tetragonal Cu$_{2}$Te$_{2}$O$_{5}$Cl$_{2}$ (space group P-4, #81) | r²SCAN | conduction-band density-of-states effective mass: 15 m_e | effective conduction band density of states (300 K): 1.5e+21 cm⁻³ | E(next same-spin CB) − E(lowest CB): 0.03 eV | valence-band hole effective mass: 15 m_e | hole DOS mass m$_{dh}$: 13 m_e | valence band effective density of states N$_{v}$ at 300 K: 1.1e+21 cm⁻³
monoclinic KHgPS$_{4}$ (space group P2$_{1}$/m, #11) | r²SCAN+rVV10 | conduction-band density-of-states effective mass: 1.9 m_e | effective conduction band density of states (300 K): 6.4e+19 cm⁻³ | energy of the next conduction band above the lowest one: 0.54 eV | valence-band hole effective mass: 1.5 m_e | hole DOS mass m$_{dh}$: 2.9 m_e | valence band effective density of states N$_{v}$ at 300 K: 1.3e+20 cm⁻³
triclinic C$_{14}$H$_{14}$ClNO$_{4}$ (space group P-1, #2) | r²SCAN+rVV10 | conduction-band density-of-states effective mass: 6.8 m_e | effective conduction band density of states (300 K): 4.5e+20 cm⁻³ | energy of the next conduction band above the lowest one: 0.28 eV | valence-band hole effective mass: 17 m_e | hole DOS mass m$_{dh}$: 11 m_e | valence band effective density of states N$_{v}$ at 300 K: 9.2e+20 cm⁻³
K6BrCl5 (space group C2/m) | r²SCAN+rVV10 | conduction-band density-of-states effective mass: 0.43 m_e | effective conduction band density of states (300 K): 7.2e+18 cm⁻³ | energy of the next conduction band above the lowest one: 1.98 eV | valence-band hole effective mass: 8.3 m_e | hole DOS mass m$_{dh}$: 8.3 m_e | valence band effective density of states N$_{v}$ at 300 K: 6e+20 cm⁻³
rhombohedral RbNa$_{2}$BiF$_{6}$ (space group R3, #146) | r²SCAN | conduction-band density-of-states effective mass: 0.98 m_e | effective conduction band density of states (300 K): 2.4e+19 cm⁻³ | energy of the next conduction band above the lowest one: 1.27 eV | valence-band hole effective mass: 16 m_e | hole DOS mass m$_{dh}$: 25 m_e | valence band effective density of states N$_{v}$ at 300 K: 3.1e+21 cm⁻³
C13H9BrN4 (space group Cc) | r²SCAN+rVV10 | conduction-band density-of-states effective mass: 7.2 m_e | effective conduction band density of states (300 K): 4.8e+20 cm⁻³ | energy of the next conduction band above the lowest one: 0.00 eV | valence-band hole effective mass: 2.5 m_e | hole DOS mass m$_{dh}$: 8.1 m_e | valence band effective density of states N$_{v}$ at 300 K: 5.7e+20 cm⁻³
LaAc4N5 (space group I4) | r²SCAN | conduction-band density-of-states effective mass: 0.42 m_e | effective conduction band density of states (300 K): 6.8e+18 cm⁻³ | energy of the next conduction band above the lowest one: 1.20 eV | valence-band hole effective mass: 0.71 m_e | hole DOS mass m$_{dh}$: 1.5 m_e | valence band effective density of states N$_{v}$ at 300 K: 4.6e+19 cm⁻³
monoclinic BiAs$_{3}$Se$_{6}$ (space group P2$_{1}$/m, #11) | r²SCAN+rVV10 | conduction-band density-of-states effective mass: 0.63 m_e | effective conduction band density of states (300 K): 1.2e+19 cm⁻³ | energy of the next conduction band above the lowest one: 0.13 eV | valence-band hole effective mass: 0.74 m_e | hole DOS mass m$_{dh}$: 1.6 m_e | valence band effective density of states N$_{v}$ at 300 K: 5.2e+19 cm⁻³
Ba3Cr2SbO9 (space group Ama2) | r²SCAN+U | conduction-band density-of-states effective mass: 7.4 m_e | effective conduction band density of states (300 K): 5.1e+20 cm⁻³ | E(next same-spin CB) − E(lowest CB): 0.00 eV | E$_{CBM}$(opposite spin) − E$_{CBM}$: 2.77 eV | valence-band hole effective mass: 7.2 m_e | hole DOS mass m$_{dh}$: 6.5 m_e
trigonal Cs$_{3}$RbRu$_{2}$O$_{8}$ (space group P-3m1, #164) | r²SCAN | conduction-band density-of-states effective mass: 15 m_e | effective conduction band density of states (300 K): 1.5e+21 cm⁻³ | E(next same-spin CB) − E(lowest CB): 0.01 eV | valence-band hole effective mass: 29 m_e | hole DOS mass m$_{dh}$: 18 m_e | valence band effective density of states N$_{v}$ at 300 K: 1.9e+21 cm⁻³
monoclinic Tl$_{2}$FeCl$_{4}$ (space group P2$_{1}$, #4) | r²SCAN+U+rVV10 | conduction-band density-of-states effective mass: 16 m_e | effective conduction band density of states (300 K): 1.5e+21 cm⁻³ | E(next same-spin CB) − E(lowest CB): 0.17 eV | valence-band hole effective mass: 12 m_e | hole DOS mass m$_{dh}$: 10 m_e | valence band effective density of states N$_{v}$ at 300 K: 8.2e+20 cm⁻³
MnSnF6 (space group Fm-3m) | r²SCAN+U | conduction-band density-of-states effective mass: 0.59 m_e | effective conduction band density of states (300 K): 1.1e+19 cm⁻³ | E(next same-spin CB) − E(lowest CB): 1.40 eV | valence-band hole effective mass: 1.9 m_e | hole DOS mass m$_{dh}$: 3.5 m_e | valence band effective density of states N$_{v}$ at 300 K: 1.6e+20 cm⁻³
monoclinic Sr$_{2}$AgBiS$_{4}$ (space group P2/m, #10) | r²SCAN+rVV10 | conduction-band density-of-states effective mass: 0.85 m_e | effective conduction band density of states (300 K): 2e+19 cm⁻³ | energy of the next conduction band above the lowest one: 0.91 eV | valence-band hole effective mass: 0.73 m_e | hole DOS mass m$_{dh}$: 1.3 m_e | valence band effective density of states N$_{v}$ at 300 K: 3.5e+19 cm⁻³
AcNiPuS4 (space group P-1) | r²SCAN | conduction-band density-of-states effective mass: 6.8 m_e | effective conduction band density of states (300 K): 4.4e+20 cm⁻³ | E(next same-spin CB) − E(lowest CB): 0.00 eV | valence-band hole effective mass: 1.0 m_e | hole DOS mass m$_{dh}$: 1.7 m_e | valence band effective density of states N$_{v}$ at 300 K: 5.4e+19 cm⁻³
Y2S3 (space group P21/m) | r²SCAN | conduction-band density-of-states effective mass: 0.96 m_e | effective conduction band density of states (300 K): 2.4e+19 cm⁻³ | energy of the next conduction band above the lowest one: 0.51 eV | valence-band hole effective mass: 0.82 m_e | hole DOS mass m$_{dh}$: 1.2 m_e | valence band effective density of states N$_{v}$ at 300 K: 3.4e+19 cm⁻³
monoclinic CaGd$_{2}$Po$_{4}$ (space group P2/m, #10) | r²SCAN+rVV10 | conduction-band density-of-states effective mass: 0.61 m_e | effective conduction band density of states (300 K): 1.2e+19 cm⁻³ | E(next same-spin CB) − E(lowest CB): 0.06 eV | valence-band hole effective mass: 0.52 m_e | hole DOS mass m$_{dh}$: 0.64 m_e | valence band effective density of states N$_{v}$ at 300 K: 1.3e+19 cm⁻³
K2MgPu3O12 (space group P-1) | r²SCAN | conduction-band density-of-states effective mass: 6.9 m_e | effective conduction band density of states (300 K): 4.6e+20 cm⁻³ | E(next same-spin CB) − E(lowest CB): 0.11 eV | E$_{CBM}$(opposite spin) − E$_{CBM}$: 0.06 eV | valence-band hole effective mass: 29 m_e | hole DOS mass m$_{dh}$: 13 m_e
rhombohedral AlIrF$_{6}$ (space group R-3, #148) | r²SCAN | conduction-band density-of-states effective mass: 9.1 m_e | effective conduction band density of states (300 K): 6.9e+20 cm⁻³ | energy of the next conduction band above the lowest one: 0.21 eV | valence-band hole effective mass: 22 m_e | hole DOS mass m$_{dh}$: 33 m_e | valence band effective density of states N$_{v}$ at 300 K: 4.7e+21 cm⁻³
monoclinic CsTlAgCl$_{3}$ (space group P2$_{1}$/m, #11) | r²SCAN+rVV10 | conduction-band density-of-states effective mass: 1.4 m_e | effective conduction band density of states (300 K): 4e+19 cm⁻³ | energy of the next conduction band above the lowest one: 0.65 eV | valence-band hole effective mass: 4.6 m_e | hole DOS mass m$_{dh}$: 6.8 m_e | valence band effective density of states N$_{v}$ at 300 K: 4.4e+20 cm⁻³
Mn2FeSbO6 (space group P21/c) | r²SCAN+U | conduction-band density-of-states effective mass: 2.8 m_e | effective conduction band density of states (300 K): 1.1e+20 cm⁻³ | E(next same-spin CB) − E(lowest CB): 0.06 eV | valence-band hole effective mass: 11 m_e | hole DOS mass m$_{dh}$: 7.4 m_e | valence band effective density of states N$_{v}$ at 300 K: 5e+20 cm⁻³
tetragonal VP$_{2}$H$_{8}$Br$_{6}$ (space group I4/m, #87) | r²SCAN+rVV10 | conduction-band density-of-states effective mass: 3.3 m_e | effective conduction band density of states (300 K): 1.5e+20 cm⁻³ | E(next same-spin CB) − E(lowest CB): 0.00 eV | E$_{CBM}$(opposite spin) − E$_{CBM}$: 0.80 eV | valence-band hole effective mass: 6.6 m_e | hole DOS mass m$_{dh}$: 3.7 m_e
hexagonal Ba$_{3}$Sb$_{2}$P (space group P-62m, #189) | r²SCAN+rVV10 | conduction-band density-of-states effective mass: 0.58 m_e | effective conduction band density of states (300 K): 1.1e+19 cm⁻³ | energy of the next conduction band above the lowest one: 0.23 eV | valence-band hole effective mass: 0.77 m_e | hole DOS mass m$_{dh}$: 1.2 m_e | valence band effective density of states N$_{v}$ at 300 K: 3.4e+19 cm⁻³
trigonal Na$_{2}$TcF$_{6}$ (space group P-3m1, #164) | r²SCAN | conduction-band density-of-states effective mass: 21 m_e | effective conduction band density of states (300 K): 2.4e+21 cm⁻³ | E(next same-spin CB) − E(lowest CB): 0.00 eV | valence-band hole effective mass: 9.5 m_e | hole DOS mass m$_{dh}$: 17 m_e | valence band effective density of states N$_{v}$ at 300 K: 1.8e+21 cm⁻³
LiAgNpCl6 (space group P-31c) | r²SCAN+rVV10 | conduction-band density-of-states effective mass: 22 m_e | effective conduction band density of states (300 K): 2.6e+21 cm⁻³ | E(next same-spin CB) − E(lowest CB): 0.00 eV | valence-band hole effective mass: 9.5 m_e | hole DOS mass m$_{dh}$: 6.5 m_e | valence band effective density of states N$_{v}$ at 300 K: 4.1e+20 cm⁻³
Ag6TeO6 (space group R-3) | r²SCAN | conduction-band density-of-states effective mass: 0.58 m_e | effective conduction band density of states (300 K): 1.1e+19 cm⁻³ | energy of the next conduction band above the lowest one: 3.36 eV | valence-band hole effective mass: 1.8 m_e | hole DOS mass m$_{dh}$: 7.6 m_e | valence band effective density of states N$_{v}$ at 300 K: 5.2e+20 cm⁻³
orthorhombic Rb$_{2}$PtP$_{2}$ (space group Cmcm, #63) | r²SCAN+rVV10 | conduction-band density-of-states effective mass: 2.5 m_e | effective conduction band density of states (300 K): 1e+20 cm⁻³ | energy of the next conduction band above the lowest one: 0.10 eV | valence-band hole effective mass: 0.53 m_e | hole DOS mass m$_{dh}$: 4.3 m_e | valence band effective density of states N$_{v}$ at 300 K: 2.2e+20 cm⁻³
LuN (space group Fm-3m) | r²SCAN | conduction-band density-of-states effective mass: 0.52 m_e | effective conduction band density of states (300 K): 9.5e+18 cm⁻³ | valence-band hole effective mass: 0.45 m_e | hole DOS mass m$_{dh}$: 1.0 m_e | valence band effective density of states N$_{v}$ at 300 K: 2.7e+19 cm⁻³ | splitting of the top two valence bands: 0.00 eV
monoclinic MgSn$_{2}$Br$_{6}$ (space group C2/m, #12) | r²SCAN+rVV10 | conduction-band density-of-states effective mass: 0.72 m_e | effective conduction band density of states (300 K): 1.5e+19 cm⁻³ | energy of the next conduction band above the lowest one: 0.62 eV | valence-band hole effective mass: 1.3 m_e | hole DOS mass m$_{dh}$: 1.4 m_e | valence band effective density of states N$_{v}$ at 300 K: 4.3e+19 cm⁻³
trigonal LiTlPtF$_{6}$ (space group P-31c, #163) | r²SCAN | conduction-band density-of-states effective mass: 15 m_e | effective conduction band density of states (300 K): 1.4e+21 cm⁻³ | energy of the next conduction band above the lowest one: 0.00 eV | valence-band hole effective mass: 2.7 m_e | hole DOS mass m$_{dh}$: 4.9 m_e | valence band effective density of states N$_{v}$ at 300 K: 2.8e+20 cm⁻³
monoclinic RbGdTe$_{2}$O$_{8}$ (space group C2/c, #15) | r²SCAN | conduction-band density-of-states effective mass: 0.52 m_e | effective conduction band density of states (300 K): 9.5e+18 cm⁻³ | E(next same-spin CB) − E(lowest CB): 1.11 eV | valence-band hole effective mass: 6.8 m_e | hole DOS mass m$_{dh}$: 9.8 m_e | valence band effective density of states N$_{v}$ at 300 K: 7.7e+20 cm⁻³
C14H16O4S (space group P-1) | r²SCAN+rVV10 | conduction-band density-of-states effective mass: 11 m_e | effective conduction band density of states (300 K): 9.1e+20 cm⁻³ | energy of the next conduction band above the lowest one: 0.27 eV | valence-band hole effective mass: 13 m_e | hole DOS mass m$_{dh}$: 9.0 m_e | valence band effective density of states N$_{v}$ at 300 K: 6.7e+20 cm⁻³
cubic TlCu$_{3}$Co$_{4}$O$_{12}$ (space group Im-3, #204) | r²SCAN+U | conduction-band density-of-states effective mass: 7.5 m_e | effective conduction band density of states (300 K): 5.2e+20 cm⁻³ | energy of the next conduction band above the lowest one: 0.00 eV | valence-band hole effective mass: 2.3 m_e | hole DOS mass m$_{dh}$: 4.9 m_e | valence band effective density of states N$_{v}$ at 300 K: 2.7e+20 cm⁻³